First-principles data

transition-state theory on rev-vdW-DF2//r²SCAN+rVV10 (no better than guessing on published processes) gives the initial uptake of (tert-butylimido)tris(dimethylamido)tantalum after the inhibitor aniline (100 Pa; a layer with a one-molecule gap in each cell wherever it stays) on bare W(110) versus amorphous Si$_{3}$N$_{4}$ with 4.3 NH$_{2}$ and 4.3 NH per nm² (precursor partial pressure 10 Pa) (remark: this method missed its lab check on sticking probabilities; first steps on ideal surfaces, not a film's selectivity; one patch of a glass that a learned potential made; the limits are for a further step that takes 1 s or no time; the slab has a lower form; this approach missed its lab check on selectivity; uptake on W(110) may be too high) a lower limit of log10 of the uptake rate on W(110) over that on Si3N4 (250 °C) of -0.4, a lower limit of log10 of the uptake rate on W(110) over that on Si3N4 (350 °C) of -2.7, a upper limit of log10 of the uptake rate on W(110) over that on Si3N4 (250 °C) of 4.3 and a upper limit of log10 of the uptake rate on W(110) over that on Si3N4 (350 °C) of 4.9.